- the aqueous cleavage of the Si-Si bond of SiF3-SiH2PH2 (a cluster model of phosphorus-doped silicon) by OH⁻, 3 further explicit waters, etchant at 1 mol/L, associative path: PBE0-D3(BJ)/SMD//B3LYP-D4 (remark: this method missed its lab check) relative Gibbs energy of intermediate 1 (adduct, 25 °C, separated reactants = 0) -62.6 kJ/mol, ΔG(TS2, Si–Si cleavage) vs. separated reactants at 25 °C 4.7 kJ/mol, Gibbs energy of the 2nd intermediate with respect to the infinitely separated reactants at 25 °C (bond ruptured, new group attached to the centre) -13.2 kJ/mol, ΔG of the product complex vs. separated reactants (25 °C) -154.6 kJ/mol
- breaking of the Si-N bond of the SiN_x model cluster Si(NH2)3-NH2 by the H3PO4/H3O⁺ pair in water, microsolvated by 3 additional H2O, c(preassociated etchant) = 1 mol/L, associative path: PBE0-D3(BJ)/SMD//B3LYP-D4 (remark: this method missed its lab check) relative Gibbs energy of intermediate 1 (adduct, 25 °C, separated reactants = 0) -69.4 kJ/mol, ΔG(IM2) relative to isolated reactants (adduct, T = 25 °C) -71.8 kJ/mol, ΔG(separated reactants → TS2) at 25 °C with 4 H transfers in TS2 -58.5 kJ/mol
- the aqueous cleavage of the Mo-O bond of MoO2(OH)-OMoO2OH (a cluster model of MoO3) by HF2⁻, 3 further explicit waters, etchant at 1 mol/L, a path on which the metal first binds the new group: r²SCAN-D4/SMD//B3LYP-D4 (remark: this method missed its lab check; includes the metal's uptake of water; the metal may hold too few waters; forms with a further bridge, which can be much lower, were left out) free energy of intermediate 1 (bond not yet cleaved, new ligand other than water bound to the metal) at 25 °C with respect to the separated reactants -47.1 kJ/mol
- Si–Si bond breaking by F⁻ attack on SiF3-SiH2SiH3 in water (cluster model for Si), extra explicit waters: 3, etchant: 1 M, mechanism: associative: LC-ωPBE-D3(BJ)/SMD//B3LYP-D4 (remark: this method missed its lab check) relative Gibbs energy of intermediate 1 (adduct, 25 °C, separated reactants = 0) -21.6 kJ/mol, G_rel(TS2) at 25 °C (Si–O bond making, isolated reactants = 0) 4.8 kJ/mol, ΔG(IM2) relative to isolated reactants (adduct, T = 25 °C) -4.5 kJ/mol, Gibbs energy of the third transition state relative to the separated reactants, Si-Si breaks, 25 °C 66.5 kJ/mol, ΔG(INT3) vs. separated reactants (bond broken, new group on the center, 25 °C) 41.9 kJ/mol, Gibbs free energy of the fourth transition state (2 H transfers) relative to the separated reactants at 25 °C 40.4 kJ/mol
- the aqueous cleavage of the Si-O bond of Si(OSiH3)2(OH)-OSiH3 (a cluster model of SiO2) by HF with H3PO4, 3 further explicit waters, etchant at 1 mol/L, its parts already together, associative path: ωB97M-V/C-PCM//B3LYP-D4 (remark: this method missed its lab check) relative Gibbs energy of intermediate 1 (adduct, 25 °C, separated reactants = 0) 43.0 kJ/mol
- aqueous cleavage of the Si-C bond of SiF3-CH2F (a cluster model of a low-k film, as made or after a plasma) by HF2⁻, extra explicit waters: 3, etchant: 1 M, mechanism: associative: PBE0-D3(BJ)/SMD//B3LYP-D4 (remark: this method missed its lab check) relative Gibbs energy of intermediate 1 (adduct, 25 °C, separated reactants = 0) -22.8 kJ/mol, G(TS2) − G(separated reactants) for the Si–F bond-forming and H-transfer step at 25 °C 9.4 kJ/mol, ΔG(IM2) relative to isolated reactants (adduct, T = 25 °C) -2.7 kJ/mol, Gibbs energy of the third transition state relative to the separated reactants (Si-C breaks and 2 H transfers, 25 °C) 78.4 kJ/mol, ΔG of the product complex vs. separated reactants (25 °C) -138.6 kJ/mol
- the aqueous oxidation of the Si-H bond of SiF3-H by ClO⁻, 3 further explicit waters, etchant at 1 mol/L, multistep oxidation: ωB97M-V/C-PCM//B3LYP-D4 (remark: this method missed its lab check) relative Gibbs energy of intermediate 1 (adduct, 25 °C, separated reactants = 0) -29.1 kJ/mol, G_rel(TS2) at 25 °C (Si–O bond making, isolated reactants = 0) -18.2 kJ/mol, ΔG(IM2) relative to isolated reactants (adduct, T = 25 °C) -18.9 kJ/mol, Gibbs energy of the third transition state relative to the separated reactants (H-O forms, Si-H breaks and O-Cl breaks, 25 °C) 32.1 kJ/mol, ΔG of the product complex vs. separated reactants (25 °C) -422.9 kJ/mol
- Si(NH2)3-N(SiH3)2 + NH4⁺/HF2⁻ reaction in water (Si–N cleavage, silicon nitride cluster model), microsolvated by 3 additional H2O, c(preassociated etchant) = 1 mol/L, associative path: LC-ωPBE-D3(BJ)/SMD//B3LYP-D4 (remark: this method missed its lab check) relative Gibbs energy of intermediate 1 (adduct, 25 °C, separated reactants = 0) -31.9 kJ/mol, ΔG of TS2 vs. separated reactants (H transfer, 25 °C) -17.6 kJ/mol, Gibbs energy of the third activated complex (Si-F bond forming) minus the summed Gibbs energies of the individual reactants at 25 °C -9.1 kJ/mol
- aqueous-phase attack of the OH⁻ ion that cleaves the Si–N bond of SiF3-N(SiH3)2 (a cluster representing silicon nitride), extra explicit waters: 4, etchant: 1 M, mechanism: associative: r²SCAN-D4/SMD//B3LYP-D4 (remark: this method missed its lab check; a structure keeps a stray imaginary mode) relative Gibbs energy of intermediate 1 (adduct, 25 °C, separated reactants = 0) -13.9 kJ/mol